First-principles data

crystal & space group & method & result & expt. \\
\hline
VZn3 & Fmmm & PBEsol & ρ 7.460 g/cc; ⟨d_NN⟩ 2.614 Å; mean bond length at the Zn site for 12-fold coordination 2.747 Å & - \\
orthorhombic Sr2LiSi & #38 & r2SCAN & ρ 2.756 g/cc; ⟨d_NN⟩ 2.884 Å; a 4.721 Å; unit-cell parameter b 4.837 Å; lattice constant c 11.09 Å; ⟨d_NN⟩ (Li site, 2-fold coordination) 2.574 Å & - \\
La4Co3IrGe4 & I-42m & r2SCAN & ρ 7.916 g/cc; ⟨d_NN⟩ 2.634 Å; a 6.013 Å; lattice constant c 14.10 Å; mean bond length at the Co site for 4-fold coordination 2.450 Å; mean bond length at the Ir site for 4-fold coordination 2.537 Å & - \\
orthorhombic WNbSi & #59 & r2SCAN & ρ 10.72 g/cc; ⟨d_NN⟩ 2.587 Å; a 3.280 Å; unit-cell parameter b 4.151 Å; lattice constant c 6.937 Å; ⟨d_NN⟩ (Nb site, 7-fold coordination) 2.730 Å & - \\
monoclinic Mg2Y2Cu2As3P & #8 & r2SCAN & ρ 5.030 g/cc; ⟨d_NN⟩ 2.585 Å; a 15.37 Å; unit-cell parameter b 4.132 Å; lattice constant c 7.154 Å; conventional unit cell angle β 117.7 ° & - \\
hexagonal Ni6InSb & #187 & r2SCAN & ρ 9.753 g/cc; ⟨d_NN⟩ 2.538 Å; a 5.246 Å; lattice constant c 4.205 Å; mean bond length at the In site for 12-fold coordination 2.630 Å; mean bond length at the Sb site for 12-fold coordination 2.624 Å & - \\
trigonal Cd6Te5Se & #157 & HSE06 & ρ 5.625 g/cc; ⟨d_NN⟩ 2.768 Å; a 7.945 Å; lattice constant c 7.513 Å; mean bond length at the Te site for 4-fold coordination 2.839 Å & - \\
tetragonal CdGa2SiAs4 & #121 & r2SCAN & ρ 5.149 g/cc; ⟨d_NN⟩ 2.421 Å; a 5.781 Å; lattice constant c 11.19 Å; ⟨d_NN⟩ (Si site, 4-fold coordination) 2.362 Å & - \\
NbCu & P4/mmm & r2SCAN & ρ 8.791 g/cc; ⟨d_NN⟩ 2.750 Å; a 2.750 Å; lattice constant c 3.908 Å; ⟨d_NN⟩ (Cu site, 12-fold coordination) 2.754 Å & - \\
trigonal Ba2ZnH6 & #164 & r2SCAN & ρ 4.771 g/cc; ⟨d_NN⟩ 2.044 Å; a 5.522 Å; lattice constant c 4.561 Å; ⟨d_NN⟩ (Zn site, 6-fold coordination) 1.848 Å & - \\
orthorhombic Hf3MoN4 & #25 & r2SCAN & ρ 12.77 g/cc; ⟨d_NN⟩ 2.227 Å; a 3.060 Å; unit-cell parameter b 5.530 Å; lattice constant c 5.284 Å; ⟨d_NN⟩ (Mo site, 6-fold coordination) 2.214 Å & - \\
orthorhombic TaW3Ni2 & #42 & r2SCAN & ρ 16.40 g/cc; ⟨d_NN⟩ 2.492 Å; a 4.731 Å; unit-cell parameter b 8.484 Å; lattice constant c 8.577 Å; mean bond length at the W site for 15-fold coordination 2.909 Å & - \\
tetragonal In2PdNi & #123 & r2SCAN & ρ 10.01 g/cc; ⟨d_NN⟩ 2.771 Å; a 4.543 Å; lattice constant c 3.175 Å; ⟨d_NN⟩ (In site, 12-fold coordination) 2.912 Å & - \\
B3 beryllium sulfide & - & PBEsol & ρ 2.406 g/cc; ⟨d_NN⟩ 2.096 Å; a 4.840 Å; ⟨d_NN⟩ (Be site, 4-fold coordination) 2.096 Å & density = 2.36 g/cm³ (ZnS type), a = 4.853 Å (zincblende) \\
tetragonal Ti4CuAl3 & #123 & r2SCAN & ρ 4.493 g/cc; ⟨d_NN⟩ 2.761 Å; a 2.805 Å; lattice constant c 15.78 Å; ⟨d_NN⟩ (Ti site, 8-fold coordination) 2.783 Å & - \\
tetragonal ordered Mg0.2Zn0.8Se & #82 & r2SCAN & ρ 4.825 g/cc; ⟨d_NN⟩ 2.466 Å; a 9.045 Å; lattice constant c 5.726 Å; ⟨d_NN⟩ (Se site, 4-fold coordination) 2.479 Å & - \\
triclinic Cd2Mg3ZnO6 & #1 & PBEsol & ρ 4.848 g/cc; ⟨d_NN⟩ 2.005 Å; a 5.778 Å; unit-cell parameter b 5.778 Å; lattice constant c 5.787 Å; ⟨d_NN⟩ (O site, 4-fold coordination) 2.048 Å & - \\
Ag2ZnZrTe4 & I-4 & r2SCAN & ρ 5.677 g/cc; ⟨d_NN⟩ 2.706 Å; a 6.402 Å; lattice constant c 12.60 Å; ⟨d_NN⟩ (Zr site, 4-fold coordination) 2.767 Å & - \\
tetragonal ScNiRhSi2 & #119 & r2SCAN & ρ 6.005 g/cc; ⟨d_NN⟩ 2.443 Å; a 3.838 Å; lattice constant c 9.865 Å; ⟨d_NN⟩ (Ni site, 4-fold coordination) 2.324 Å & - \\
tetragonal TaAu & #129 & r2SCAN & ρ 17.91 g/cc; ⟨d_NN⟩ 2.824 Å; a 3.416 Å; lattice constant c 6.006 Å; ⟨d_NN⟩ (Au site, 14-fold coordination) 3.025 Å & - \\
cubic Mo3Co & #223 & PBEsol & ρ 10.20 g/cc; ⟨d_NN⟩ 2.488 Å; a 4.833 Å; ⟨d_NN⟩ (Co site, 12-fold coordination) 2.702 Å & - \\
TiW2Mo2C5 & P3m1 & r2SCAN & ρ 10.63 g/cc; ⟨d_NN⟩ 2.179 Å; a 2.926 Å; lattice constant c 14.06 Å; ⟨d_NN⟩ (Ti site, 6-fold coordination) 2.228 Å & - \\
HfTi3Ga4Sb4 & I4mm & r2SCAN & ρ 7.610 g/cc; ⟨d_NN⟩ 2.761 Å; a 5.356 Å; lattice constant c 16.55 Å; mean bond length at the Ti site for 9-fold coordination 2.860 Å; mean bond length at the Hf site for 9-fold coordination 2.910 Å & - \\
GaP & P42/mnm & r2SCAN & ρ 3.913 g/cc; ⟨d_NN⟩ 2.342 Å; a 6.655 Å; lattice constant c 3.859 Å; mean bond length at the Ga site for 4-fold coordination 2.366 Å & GaP (cubic -43m, F-43m): density = 4130 kg/m³ \\